First-principles data

- HfW2N3 (P21/m): HSEsol calculated band gap 0.00 eV
- SnMnSr (P4/nmm, #129), at a pressure of 1.5 GPa: HSE06 hybrid DFT calculated band gap 0.21 eV
- Hf3Pt2NiSi3 (Imm2): vdW-DF-cx calculated band gap 0.85 eV
- Al₂In₆Sb₃As₅ (R3m, #160): SOGGA calculated band gap 0.00 eV
- Sn₂SeTe (Pmn2₁, #31): r2SCAN meta-GGA calculated band gap 0.57 eV
- In₅BeO₈ (F-43m, #216): N12 calculated band gap 0.00 eV
- BaSe₂Te (P-42₁m, #113): r2SCAN+D4 calculated band gap 1.33 eV
- Mg2SiS4 (P-3m1), +2% uniaxial strain along [11-20], other dimensions held: r2SCAN+D3(BJ) calculated band gap 2.76 eV
- AuMnSe₄ (P2/m, #10), magnetic ordering: UUD: HSE12s calculated band gap 0.00 eV
- Pb₅S₂SeTe₂ (I4mm, #107), ε_biax = +1% in the (110) plane: r2SCANh calculated band gap 1.31 eV
- Mo3Al4 (I4/mmm): DFT-LDA calculated band gap 0.00 eV
- CoC₄N₂H₄Br₂ (Cmmm, #65): HSE06 hybrid DFT calculated band gap 1.86 eV